First-principles data

crystal & space group & system & expt. & functional & result \\
\hline
SiGeO$_4$ & P1 & - & - & r²SCANh & theoretical smallest direct gap 6.177 eV \\
Ca$_2$CuN$_2$ & C2/m & - & - & r2SCAN & theoretical smallest direct gap 0.469 eV \\
HfSSe & P-3m1 & - & - & sX-LDA & theoretical smallest direct gap 1.911 eV \\
Mg$_4$SeTe$_3$ & R3m & -2.4% biaxial strain in the (0001) plane, other dimensions held & - & evGW0@r²SCAN & theoretical smallest direct gap 3.691 eV \\
Pb$_2$ZnI$_6$ & P$\bar{3}$1m & on the lattice of Pb2CdI6 & - & DSH & theoretical smallest direct gap 3.703 eV \\
tetragonal LaVO$_4$ & I4$_1$/amd & +1% uniaxial strain along [001] & - & SCAN0 & theoretical smallest direct gap 5.592 eV \\
KAg2PSe4 & I-42m & on the lattice of KAg2PS4 & - & LDA & theoretical smallest direct gap 0.990 eV \\
PbBi$_2$S$_4$ & R$\bar{3}$m & - & - & LDA & theoretical smallest direct gap 0.406 eV \\
MgO & - & - & band gap 7.7 eV (rock salt) & AM05 & theoretical smallest direct gap 4.836 eV \\
β-BaZrF$_6$ & - & - & - & DD-r²SCANH & theoretical smallest direct gap 11.99 eV \\
Mg3ZnSe4 & Amm2 & -1% biaxial strain in the (010) plane & - & DD-r²SCANH & theoretical smallest direct gap 4.071 eV \\
RbBa$_2$TaO$_5$ & Immm & +1.6% biaxial strain in the (010) plane, other dimensions held & - & GW (G0W0@HSE06) & theoretical smallest direct gap 4.932 eV \\
RuAl$_2$ & Fddd & - & - & TPSSh & theoretical smallest direct gap 1.733 eV \\
In$_3$Al$_2$P$_3$As$_2$ & R3m & - & - & HISS & theoretical smallest direct gap 1.937 eV; hole eff. mass (directional harmonic avg.) 0.255 m_e \\
GaAl$_3$As$_4$ & Cm & - & Ga0.25Al0.75As (alloy, F-43m): smallest direct gap 2.42 eV (300 K, Schottky barrier photoresponse) & HSE06 & theoretical smallest direct gap 1.858 eV \\
RbGaC$_2$O$_6$ & R$\bar{3}$ & on the lattice of RbAlC2O6 & - & r²SCAN+D3(BJ) & theoretical smallest direct gap 5.474 eV \\
AuGaTe$_2$ & I$\bar{4}$2d & - & - & HSE06 & theoretical smallest direct gap 0.269 eV \\
Na$_2$LaScSeS$_3$ & Pm & +2% biaxial strain in the (010) plane & - & PBEsol & theoretical smallest direct gap 1.806 eV \\
LaInAl$_2$N$_4$ & I$\bar{4}$ & on the lattice of YInAl2N4 & - & DD-r²SCANH & theoretical smallest direct gap 2.841 eV \\
CaHfGeO$_5$ & C2/c & +2% biaxial strain in the (001) plane & - & mBJ & theoretical smallest direct gap 5.759 eV \\
Ca$_2$GeSiN$_4$ & I$\bar{4}$ & - & - & r2SCAN & theoretical smallest direct gap 4.281 eV \\
ScAl$_3$N$_4$ & Amm2 & +2% biaxial strain in the (010) plane & - & GW (G0W0@HSE06) & theoretical smallest direct gap 4.781 eV \\
Al$_2$S$_2$Te & I4$_1$md & - & - & PBE0 & theoretical smallest direct gap 4.388 eV \\
Al$_2$PSb & Pmc2$_1$ & - & - & HSE06 & theoretical smallest direct gap 1.476 eV \\
BaBiPO$_6$ & P312 & - & - & r²SCAN+D3(BJ)-ATM & theoretical smallest direct gap 2.094 eV \\
rocksaline MgMoN$_2$ & - & at 6 GPa & - & B3PW91 & theoretical smallest direct gap 2.806 eV \\
Sc$_3$In$_2$GaN$_6$ & P3m1 & +2.25% shear strain between [1-100] and [0001] & - & HSE06 & theoretical smallest direct gap 2.284 eV \\
MgHgS$_2$ & Pmc2$_1$ & - & - & DD-r²SCANH & theoretical smallest direct gap 2.596 eV \\
H$_3$BOF$_4$ & P$\bar{1}$ & at 4.5 GPa & - & HSE06+D3(BJ) & theoretical smallest direct gap 10.85 eV \\
Sn2SeS3 & R-3m & -2.4% biaxial strain in the (0001) plane & - & HSE06 & theoretical smallest direct gap 1.587 eV \\
α-CO & P2$_1$3 & at 0.5 GPa & - & RS-DDH & theoretical smallest direct gap 11.65 eV \\
K2RuZnC6N6 & Fm-3m & - & - & HSE06 & theoretical smallest direct gap 5.328 eV \\